Task: estimate the DFT (r2SCAN) result for CrFe2Ni5 (space group I4/mmm).
Answer: density of states within about 0.4 eV of the Fermi level 0.881 states/eV per atom, spin polarisation near the Fermi level -4.38 % and largest spin moment on one atom 2.879 μB

Task: estimate the DFT (r2SCAN) result for Ca2BeN2 (space group I4/mmm).
Answer: volume 14.5 Å³ per atom

Task: estimate the DFT (r2SCAN) result for Zr substituting for Hf in Sc4Hf3TaN8 (space group R-3m) (1 in 6).
Answer: lattice constant a 6.341 Å, lattice constant c 15.61 Å, mean distance from the doped site to its 6 nearest neighbours 2.260 Å and change in volume per atom 0.264 %

Task: estimate the MACE-MPA-0 (machine-learned potential) result for YTaN2O (space group Pnma).
Answer: volume 12.6 Å³ per atom

Q: What does DFT (r2SCAN) give for Ru4CuAl5 (space group P4/m)?
A: The lattice constant a is 6.590 Å, the lattice constant c is 3.047 Å, the density is 7.565 g/cm³, the mean distance to the nearest neighbour is 2.544 Å and the shortest distance between two atoms is 2.518 Å.

Q: What does optB88-vdW give for Ir3Co (space group P-6m2)?
A: The density of states within about 0.2 eV of the Fermi level is 1.163 states/eV per atom, the mean Fermi velocity is 4.004 10⁵ m/s, the spin polarisation near the Fermi level is 5.04 % and the largest spin moment on one atom is 1.493 μB.

Task: estimate the DFT (r2SCAN) result for a neutral vacant Bi site (10-fold site) in YRh2Bi2 (space group Pmmn) (30-atom cell, from the pure elements).
Answer: formation energy 1.10 eV

Q: What does DFT-LDA give for L12 Fe3Ge?
A: The magnetic moment is 1.60 μB per atom.
Measurements on it find a saturation moment per atom of 1.65 μB (cubic).

Q: What does DFT (PBEsol) give for La4GaSb (space group C2/c)?
A: The formation energy is -0.63 eV per atom.

Q: What does DFT (r2SCAN) give for MgTe (space group Fm-3m)?
A: The bulk modulus is 50 GPa.

Q: What does DFT-LDA give for Rb8Na4Bi3As (space group Imm2) (remark: doubtful: it includes the strain energy of another functional's geometry)?
A: The energy of mixing from Rb2NaBi and Rb2NaAs in the P63/mmc structure is 6.904 meV/atom.

Task: estimate the SCAN+rVV10 result for the (10-10) surface of La3CoAl3Si2 (space group P-62m) (18.4 Å film).
Answer: work function 2.72 eV